We ran r²SCAN on r²SCAN+rVV10 geometries on reacted OH (turned into H2O (with H from the slab, on Al)) on amorphous Al2O3 surface with OH at an areal density of 7.2 nm⁻² (coverage 0.90 per nm²) (remark: one small patch, and a learned potential made the glass; the surface is metastable, as it has a lower form; other products may be lower) and found that its vacuum-level shift upon adsorption (vs. the adsorbate-free surface) is -0.43 eV. We ran r²SCAN+rVV10 on aniline adsorbed on AlN(10-10), with one OH on each top Al and one H on each top N (coverage 1.08 per nm², intact) (remark: the surface is metastable, as it has a lower form) and found that its d_min(H···N) for O-H···N hydrogen bonds donated by the surface is 1.82 Å and its largest Δd(N-H) on adsorption is 0.013 Å. We ran r²SCAN with semicore states on an O atom (bonded to 2 Ga and 1 Zn at 1.83 to 1.97 Å) in amorphous indium gallium zinc oxide with an atomic ratio of In:Ga:Zn = 1:4:1 (defect-free, quenched sample 5) (remark: such values missed their lab check; a learned potential made the glass) and found that its ¹⁷O QCC (C_Q) is 4.82 MHz. We ran rev-vdW-DF2 on an ordered monolayer of the alcohol C18H38O (R-OH → RO* + H*, R = octadecyl, H* on a surface anion) on rutile GeO2, clean (110) surface (4.2 molecules per nm², 3 per cell) (remark: not checked against measurements; sensitive to the slab's thickness; protons moved, so the layer isn't quite the equation's product) and found that its energy of reaction per attached molecule starting from the unfunctionalised substrate and the gas (negative if downhill) is -2.71 eV and its reaction energy per unit area relative to the uncoated surface and gas-phase molecules (negative = favorable) is -11.4 eV/nm². We ran r²SCAN molecular dynamics on one impact of a neutral 35 eV Ar atom on rearranged form of amorphous Si3N4 with NH2 and NH (incident along the normal, on a line that passes 1.12 Å from N 4.2 Å below the top and 0.41 Å from Si 5.2 Å below the top, slab at 0 K, depths below the host's highest atom, negative above it) (remark: one trajectory, not a mean; a learned potential made the glass) and found that its distance of the incident particle from the nearest target atom 1 fs into the simulation is 2.98 Å, its distance of the incident particle from the nearest target atom 6 fs into the simulation is 2.57 Å, its distance of the incident particle from the nearest target atom 11 fs into the simulation is 2.29 Å, its distance of the incident particle from the nearest target atom 16 fs into the simulation is 2.22 Å, its distance of the incident particle from the nearest target atom 21.1 fs into the simulation is 2.37 Å and its distance of the incident particle from the nearest target atom 26.2 fs into the simulation is 2.31 Å. We ran harmonic transition-state theory on rev-vdW-DF2 on the reaction Hf(MeCp)2(CH3)* → Hf(MeCp)2* + CH3* on Hf/N-terminated HfN(100) (remark: this method missed its lab check on barriers) and found that its lg(k_fwd/s⁻¹) at 200 °C is 7.2, its lg(k_fwd/s⁻¹) at 300 °C is 8.3, its lg(k_fwd/s⁻¹) at 400 °C is 9.0 and its log10(k_rev/s⁻¹) at 300 °C, per site at unit coverages is 5.8. When interstitial H near the HfO2/In-terminated InAs(001) interface (1.8 Å into the InAs from interface 1, the upper cation-terminated (001) face of InAs against HfO2, bonded to 1 O at charge +1, bonded to 1 In at charge -1) is calculated with HSE06 (remark: one site in one model), the net spin moment, q = -1 is 0.00 Bohr magnetons, the nearest-neighbour distance of the H atom (H–In), q = -1 is 1.798 Å and the Q(H) from IAO analysis, charge state -1 is -0.21 e. When the band of the antisymmetric Sn-O stretch of O bonded to Mo and three Sn (the higher in wavenumber of 2 such; one mode per cell) at the reacting site after the step MoO2Cl2 → MoO2Cl* + Cl* on bare SnO2(110) in the rutile structure (1.3 nm² cell) is calculated with PBEsol (remark: such values missed their lab check in r2SCAN+rVV10; the product may have lower forms; less sure, as it couples to atoms that were held), the harmonic frequency is 614 cm^-1. We ran r²SCAN on an In atom (bonded to 5 O; 3.56 Å from the defect) at an O vacancy (charge +2; the missing O was bonded to 2 In and 1 Ga; nearest metals In at 2.0 Å, Ga at 2.1 Å, Ga at 2.5 Å, In at 2.7 Å and Ga at 3.3 Å) in amorphous InGaZnO4 (cooled at 3 K/ps) (remark: not checked against measurements; a learned potential made the glass; without the cell's charged background, about 0.2 eV higher per unit of positive charge; with the core hole its sign may differ) and found that its In 1s BE shift (initial state only) vs. mean In BE of the defect-free film is 0.17 eV and its initial-state ΔBE(In 1s) vs. the same atom without the defect is 0.20 eV. When an O atom (bonded to 2 Si at 1.66 to 1.67 Å with an angle of 166°; 3.3 Å from the defect's centre; 2.8 Å into the amorphous SiO2 from the Si0.75Ge0.25/SiO2 interface at the channel's lower face) at a Si dangling bond (backed by two Ge and one Si) with Sb in place of the Si (charge 0; 0.2 Å into the Si0.75Ge0.25 from the Si0.75Ge0.25/SiO2 interface at the channel's lower face) in a stack of Si0.75Ge0.25(001) channel strained to Si with HfO2/SiO2 as gate dielectric is calculated with HSE06 ΔSCF (remark: atoms' shifts narrowly missed their lab check; one small model of the interface; the alloy is an ordered stand-in), the shift in the oxygen 1s binding energy from its average in the interior of the amorphous SiO2 on the channel's upper face in the structure without the defect is 0.37 eV. When the aqueous cleavage of the Ge-Ge bond of Ge(GeH3)(OH)2-GeH3 (a cluster model of germanium) by F⁻ (1 further explicit water, etchant at 1 mol/L, associative path) is calculated with ωB97M-V/C-PCM//B3LYP-D4 (remark: this method missed its lab check; with so few waters the barrier may be far off; ωB97M-V's barriers for Ge and SiGe are far above those from measured etch rates), the ΔG‡(25 °C, largest rise from reactants or any earlier minimum) is 78.5 kJ/mol and the lg(k/s⁻¹) per bond from Eyring theory at 25 °C and c(etchant) = 1 mol/L is -1.0. When the Al–Li complex (Al_Ga–Li_Ga) in β-Ga2O3 (C2/m, No. 12) (charge -2, on the Ga site with 6 O at 1.94 to 2.07 Å, atom: Al with 6 O at 1.80 to 2.09 Å, part of the defect) is calculated with PBEsol ΔSCF on r²SCAN geometries (remark: such values missed their lab check, which had only other elements), the ΔEB(Al 2p) relative to Al_Ga (q = 0) is -1.00 eV. We ran PBEsol on the band of the bend of GeH bonded to three Si (2 modes per cell) at the reacting site after the step O-H* + SiMe3(NMe2) → O-SiMe3* + HNMe2 on Si0.5Ge0.5(100) in which the dimer Si carries OH and the dimer Ge carries H, alternating sides along the row (1.2 nm² cell) (remark: one random arrangement of the alloy; the product may have lower forms) and found that its intensity-weighted mean harmonic frequency is 539 cm^-1. When solid Nb(C5H15N2Si)(NtBu)(NMe2)2 (C5H15N2Si has SMILES CN(C)[N-][Si](C)(C)C) (molecular crystal, space group P21/c, 8 formula units per primitive cell, hypothetical packing copied from the Ta analogue) is calculated with rev-vdW-DF2 (remark: this method missed its lab check on differences between like compounds; this functional's sublimation energies depend on the pseudopotentials), the static-lattice sublimation energy is 114.4 kJ/mol, the enthalpy of sublimation at 298 K, estimated as the static sublimation energy minus 2RT is 109.4 kJ/mol, the static sublimation energy without molecular relaxation is 117.9 kJ/mol and the energy of the gas-phase optimised molecule relative to the isolated molecule in its crystal conformation is -3.5 kJ/mol. When an O atom (bonded to 2 Ga and 1 Zn; 2.79 Å from the defect) at an O vacancy with one H 2.1 Å away (charge -1; as H on metal; the missing O was bonded to 3 Ga; the metals nearest to the vacant site are Ga at 1.5 Å, Ga at 1.7 Å, Ga at 2.5 Å, Ga at 3.5 Å and Zn at 3.5 Å) in gallium zinc oxide (amorphous, 5 Ga per 1 Zn) is calculated with HSE06 on r²SCAN geometries (remark: such values missed their lab check; a learned potential made the glass; metals trap two of the electrons), the ¹⁷O QCC (C_Q) is -5.39 MHz. When a vdW bilayer of Ga2Te3 with α-In2Se3-type layers stacked AbBcA BaCcB and their four-coordinate sides pointing away from each other (sites lettered from the bottom, anions in capitals) is calculated with HSE06 on r²SCAN+rVV10 geometries (remark: not checked against measurements; a layer's own planes slip at some shifts, so it may keep its form only by symmetry), the site-averaged interlayer electrostatic potential difference φ_upper − φ_lower is 59.4 mV. We ran r²SCAN+rVV10 on a polar Pca2_1 Hf0.5Zr0.5O2(001) slab between the (110) faces of two tungsten electrodes shorted together (8 cation planes thick, ordered alloy, bcc W strained to fit the film, abrupt single-domain model, polarization counted from cubic fluorite, with Mg in place of all the outermost cations and 1 O removed for each outermost cation at its top interface, polarized toward the top interface) (remark: not checked against measurements; the film became distorted at an interface) and found that its out-of-plane polarization change ΔPz from cubic fluorite to the film-center structure at zero field is 61.2 μC/cm², its D (mid-film) is 63.1 μC/cm², its out-of-plane strain at the film center relative to bulk with the same in-plane lattice parameters is -0.2 % and its average out-of-plane polar displacement of cations relative to anions in the bulk is 0.29 Å. When the Mg–vacancy complex (Mg_Ga–V_P) in 3C-GaP (charge -1, spin 1/2, about Cs symmetry, nucleus: Ga with 3 P at 2.38 to 2.41 Å, with the most spin) is calculated with PBEsol on HSE06 geometries, the Voronoi atomic spin population ρ is 0.318 electrons. We ran PBE0-D3(BJ)/SMD//B3LYP-D4 on Y–O bond cleavage in YCl2(H2O)-OY(OH)2(H2O) (a cluster model of Y2O3) by HF in aqueous solution (3 further explicit waters, etchant at 1 mol/L, a path on which the metal first binds the new group) (remark: this method missed its lab check; another path, with a much lower barrier, may be taken instead; the metal has fewer neighbors than in many solids, so may react far more easily than its film; the metal may hold too few waters; ωB97M-V's barriers on metals are below measured ones; forms with a further bridge, which can be much lower, were left out) and found that its ΔG‡(25 °C, largest rise from reactants or any earlier minimum) is 42.4 kJ/mol and its lg(k/s⁻¹) per bond from Eyring theory at 25 °C and c(etchant) = 1 mol/L is 5.4. When substitutional Re on the Pb site (Re_Pb) in PbZrO3 (Pbam, No. 55) (on the 4h site with 8 O neighbours at a mean 2.73 Å) is calculated with r²SCAN, the Q_Bader(Re), q = +5 is 3.07 e, the Q_Bader(Re), q = +4 is 2.81 e, the Q_Bader(Re), q = +3 is 2.44 e, the Q_Bader(Re), q = +2 is 2.19 e, the Q_Bader(Re), q = 0 is 1.30 e and the Q_Bader(Re), q = -1 is 0.95 e. We ran HSE06 on r²SCAN geometries on an H atom (neighbours Ga at 1.54 Å (which has 3 O); nearest O at 2.76 and 2.77 Å) at an O vacancy holding one H (charge +1; as H on metal; the missing O was bonded to 2 Ga and 1 Zn; nearest metals Ga at 1.8 Å, Ga at 2.7 Å, Zn at 3.0 Å, Zn at 3.5 Å and Ga at 3.6 Å) in gallium zinc oxide (amorphous, 1 Ga per 1 Zn) (remark: such values missed their lab check, which had only other elements; a learned potential made the glass) and found that its ²H C_Q is 0.078 MHz and its ηQ is 0.04. We ran transition-state theory with Eckart tunneling on PW6B95-D3(BJ)//ωB97X-D3(BJ) on the protolytic elimination of HBr from BBr3 + CH3C(O)OH to form BBr2OC(CH3)(O) in the gas phase (remark: the same calculation in ωB97M-V missed its lab check on rates; overstated, as the saddle lies below the reactants) and found that its log10 rate constant (cm3 molecule-1 s-1, 100 °C, high-P limit) is -12.3, its log10 rate constant (cm3 molecule-1 s-1, 200 °C, high-P limit) is -12.9, its log10 rate constant (cm3 molecule-1 s-1, 300 °C, high-P limit) is -13.2 and its log10 rate constant (cm3 molecule-1 s-1, 400 °C, high-P limit) is -13.4. We ran r²SCAN on diamond (Fd-3m) with Si on 3.12% of the C sites (5.5×10²¹ cm⁻³) (periodic array of neutral dopants, at the undoped r2SCAN lattice) and found that its mean linear eigenstrain of the cell is 1.695 % and its dopant lattice expansion coefficient β = (Δa/a)/N is 3.06 Å3. When the reaction Co(CH2CHCH2)(CO)3* → Co(CH2CHCH2)(CO)2* + CO* on Co/Si-terminated CoSi(100) precovered with 2.6 N(CH3)2 per nm² (1.56 nm² cell) is calculated with rev-vdW-DF2 (remark: this method missed its lab check on clean surfaces' barriers; the clean surface's value is doubtful), the ΔEa,app (covered − clean), with gas-phase reference states is 0.24 eV.